DFT results

ZnCdP2O7 (C2)
functional: PBE0
remark: doubtful: it includes the strain energy of another functional's geometry
formation energy referenced to the C2/m phases of Zn2P2O7 and Cd2P2O7: 5.453 meV/atom